First-principles data

polar orthorhombic ZrO$_2$, $\mathrm{Ar_{i}}$ center / G0W0@r²SCAN + r²SCAN relaxation energies (remark: the carriers may be the host's own; a lower state may be missing; the host's gap may be too narrow; the carriers probably lie mostly on the host's atoms; the guest may have taken a host atom's site; not converged with the cell's size; not checked against measurements) / transition level (2+/0) above E$_v$: 1.69 eV
amorphous In-Zn mixed oxide with a molar In-to-Zn ratio of 5:1, O atom (neighbours In at 2.16 Å (which has 6 O), In at 2.17 Å (5 O), In at 2.30 Å (5 O), In at 2.34 Å (6 O); 3.08 Å from the defect) at an O vacancy (charge +1; the missing O was bonded to 1 In and 2 Zn; nearest metals Zn at 1.8 Å, In at 2.0 Å, Zn at 2.3 Å, In at 3.1 Å and In at 3.6 Å) / LAK on r²SCAN geometries (remark: not checked against measurements; a learned potential made the glass; it may ionize in a larger cell; this form is never the stable one in HSE06) / oxygen-17 isotropic hyperfine coupling (HFC): -50.4 MHz / smallest-magnitude ¹⁷O A-tensor principal component: -42.9 MHz / intermediate-magnitude principal value of the ¹⁷O hyperfine tensor: -43.1 MHz / oxygen-17 principal hyperfine parameter A of largest magnitude: -65.1 MHz
AlClF$_2$ adsorbed on the (100) facet of RuAl with Al as the terminating layer / detailed balance with unit sticking on rev-vdW-DF2 (remark: this method missed its lab check on binding energies) / log10 of the desorption rate constant in s⁻¹ at 200 °C: -11.2 / log10 of the desorption rate constant in s⁻¹ at 300 °C: -6.2 / log10 of the desorption rate constant in s⁻¹ at 400 °C: -2.8
atomic sulfur on an amorphous HfO$_2$ surface with 6.7 OH groups per nm², coverage of 0.84 nm⁻² / RPBE-D3//r²SCAN+rVV10 (remark: not checked against measurements; one small patch, and a learned potential made the glass; a bond of the surface opens) / adsorbate binding energy E$_b$ (more negative = stronger binding): -1.93 eV
silylated SiO$_2$ (α-cristobalite, (101) face) with 2.4 –OSi(CH₃)₃ and 2.4 residual OH per nm², C atom (in C4H8O; bonded to 3 H and C) of reacted butanal (turned into C5H11O (with CH3 from the slab, on Si)), surface coverage 0.61 nm⁻² / r²SCAN+rVV10 (remark: one of several forms of this termination; other products may be lower) / C–H bond length: 1.09 Å / interatomic distance between bonded C atoms: 1.52 Å / height z (z = 0 at the top heavy atom of the adsorbate-free surface): 3.3 Å
reaction Ru(cymene)(chd)* → Ru(cymene)* + chd* on Ru(0001), chd: 1,3-cyclohexadiene, cymene: p-cymene / optB88-vdW//rev-vdW-DF2 (remark: this method puts whole depositions too far uphill) / ΔE$_{rxn}$ (species adsorbed separately): -2.50 eV
dissociative ionization of gaseous GeH$_2$FCl into GeH$_2$F + Cl⁺ + 2 e⁻ by electron impact / B2GP-PLYP-D3(BJ)//ωB97X-D3(BJ) (remark: not checked against measurements) / E$_{th}$ (thermochemical, 0 K): 17.06 eV
dissociative ionization of gaseous SbH$_2$F into SbH$_2$ + F⁺ + 2 e⁻ by electron impact / B2GP-PLYP-D3(BJ)//ωB97X-D3(BJ) (remark: not checked against measurements) / E$_{th}$ (thermochemical, 0 K): 21.66 eV
splitting of AlH(CH$_3$)Cl* into AlHCl* + CH$_3$* on the mixed aluminum/iridium-terminated IrAl(110) surface / r²SCAN+rVV10//rev-vdW-DF2 (remark: this method puts whole depositions too far uphill; a bond is so stretched that an adsorbate may be little more than its pieces) / ΔE$_{rxn}$ (species adsorbed separately): 0.01 eV
gaseous MoCl2(PMe3)⁻, sextet, anion of: dichloro(trimethylphosphine)molybdenum / B2GP-PLYP-D3(BJ)//ωB97X-D3(BJ) (remark: a ground state's spin is unsure) / electronic energy difference E(quartet) − E(sextet): -0.13 eV
amorphous In-Ga-Zn-O (In:Ga:Zn = 1:3:2), Ga atom (bonded to 4 O; 2.50 Å from the defect) at interstitial H (charge -1; as a hydroxyl; nearest metals Ga at 2.4 Å, Ga at 2.5 Å, Ga at 2.5 Å, Ga at 2.7 Å and In at 3.3 Å) / HSE06 on r²SCAN geometries (remark: such values missed their lab check; a learned potential made the glass; it may ionize in a larger cell; metals trap two of the electrons, and in HSE06 such forms are almost never as stable as charge +1) / C_Q (e²qQ/h) of ⁷¹Ga: 15.8 MHz
low-density non-crystalline InGaZnO$_4$ (mass density 5.53 g/cm³), Zn atom (bonded to 4 O at 1.88 to 2.27 Å), no defects, quench #5 / HSE06 on r²SCAN geometries (remark: such values missed their lab check; a learned potential made the glass) / ⁶⁷Zn NQCC (C_Q): 36.7 MHz
the reaction Mo(NH)F2* → MoNF2* + H* on Mo/N-terminated β-Mo2N(001) / RPBE//rev-vdW-DF2 (remark: this method puts whole depositions too far uphill) / ΔE$_{rxn}$ (species adsorbed separately): 0.23 eV
amorphous In-Ga-Zn-O (In:Ga:Zn = 2:1:1), In atom (with a share of the trapped electrons; neighbours O at 2.14, 2.28 and 2.31 Å; nearest metal In at 3.00 Å; 2.92 Å from the defect) at an O vacancy holding one H (charge -1; as H on metal; the missing O was bonded to 4 In; nearest metals In at 1.9 Å, In at 2.4 Å, In at 2.7 Å, In at 2.9 Å and In at 3.5 Å) / r²SCAN ΔSCF (remark: not checked against measurements; a learned potential made the glass; it may ionize in a larger cell; metals trap two of the electrons, and in HSE06 such forms are almost never as stable as charge +1; without the cell's charged background, about 0.2 eV higher per unit of positive charge) / In 3d binding energy relative to the average for indium in the defect-free film: -0.75 eV
dissociative electron attachment to gas-phase OsO$_2$F yielding F⁻ and OsO$_2$ / B2GP-PLYP-D3(BJ)//ωB97X-D3(BJ) (remark: not checked against measurements) / E$_{th}$ (thermochemical, 0 K): 1.69 eV
otherwise H-covered Si(111), reaction Cl* + H* → HCl(g) (recombinative desorption) at two neighbouring top atoms (Si-Cl and Si-H), 1.15 nm² cell / r²SCAN+rVV10 (remark: the saddle may be that of another motion) / R(Cl-H) in the transition-state geometry, new bond: 1.29 Å / R(Si-H) in the transition-state geometry, bond broken: 4.59 Å / R(Si-Cl) in the transition-state geometry, bond broken: 2.65 Å / lower bound on the imaginary frequency of the transition state: 197 cm-1
SiO2 on Si(001) (model 2), Si atom (bonded to 1 H at 1.71 Å and 4 Si at 2.33 to 2.51 Å; bonded to the added H; 8.1 Å into the Si from the interface) at interstitial H (charge -1; 9.1 Å into the Si from the interface) in a stack / r²SCAN ΔSCF on HSE06 geometries (remark: atoms' shifts narrowly missed their lab check; one small model of the interface; the frozen core made Si's shifts 12% too large in test molecules) / binding-energy shift of the Si 2p photoemission line from its mean position in the defect-free Si interior: -0.47 eV
LuOs$_3$B$_2$ in P6/mmm, hexagonal, after r2SCAN structural relaxation / r²SCAN + Boltzmann transport with a constant mean free path (remark: not checked against measurements) / transverse orbital magnetoresistance Δρ/ρ at Bλ = 100 T nm (averaged over three axes): 2.4 % / transverse orbital magnetoresistance Δρ/ρ at Bλ = 1000 T nm (averaged over three axes): 46 % / orbital contribution to the longitudinal magnetoresistance at Bλ = 100 T nm, averaged over x, y and z: 1.2 % / orbital contribution to the longitudinal magnetoresistance at Bλ = 1000 T nm, averaged over x, y and z: 18 %
SiH$_2$F$_2$* -> SiH$_2$F* + F* on IrSi(011) with Si termination, in the b < a < c setting / harmonic transition-state theory on RPBE//rev-vdW-DF2 (remark: the path may rise further; only an estimate, as no saddle converged) / common logarithm of the rate constant of the back reaction in s⁻¹ per site, at 300 °C and unit coverages: -5.4 / log10 of the reactive uptake coefficient per gas-surface collision at T = 300 °C: -11.6
Ruddlesden-Popper Ba4Sn3O10, stress-free, space group I4/mmm, the ideal Ruddlesden-Popper cell's axes a ≤ b / r²SCAN+rVV10 / unit cell parameter a: 4.131 Å / cell parameter along the b axis: 4.131 Å / c-axis length: 29.745 Å / V$_{cell}$/Z: 253.81 Å3
rutile phase of TiO$_2$, (001) film at 50% of the full misfit strain on MoO$_2$, space group I-4, ideal rutile axes with a ≤ b, single domain, T = 0 K, constant strain / DFT (LDA) (remark: the same calculation in r2SCAN+rVV10 missed its lab check; the field probably drives it into or near another form; undoped rutile TiO2 comes out much too soft) / large-signal ε$_r$ (E ⊥ film plane, ±1 MV/cm): 453 / induced polarization along the film normal at E = 1 MV/cm: 40.02 μC/cm2 / energy-storage density W at 1 MV/cm normal to the film: 25.82 J/cm³
dissociative ionization of gaseous TiF$_3$ into TiF$_2$ + F⁺ + 2 e⁻ by electron impact / r²SCAN-D4//ωB97X-D3(BJ) (remark: not checked against measurements) / E$_{th}$ (thermochemical, 0 K): 23.98 eV
amorphous In-Ga-Zn-O (In:Ga:Zn = 1:3:6), Ga atom (bonded to 4 O; 3.80 Å from the defect) at an O vacancy holding one H (charge -1; as H on metal; the missing O was bonded to 1 Ga and 3 Zn; nearest metals Ga at 1.7 Å, Zn at 2.0 Å, Zn at 2.7 Å, Zn at 3.1 Å and Zn at 3.2 Å) / DFT-r2SCAN (remark: such values missed their lab check; a learned potential made the glass; it may ionize in a larger cell; metals trap two of the electrons, and in HSE06 such forms are almost never as stable as charge +1) / C_Q (e²qQ/h) of ⁷¹Ga: 14.9 MHz / EFG asymmetry parameter η: 0.47
near-interface H interstitial at SiO$_2$ on GaN(1-100), 5.7 Å into the GaN from interface 1, bonded to 1 Ga + 1 N at charge +1, bonded to 3 Ga at charge -1 / DFT-r2SCAN (remark: one site in one model; the H stays a proton, with its electrons on the stack's own atoms; the same calculation in HSE06 missed its lab check) / defect effective U parameter centered on charge state 0: -1.04 eV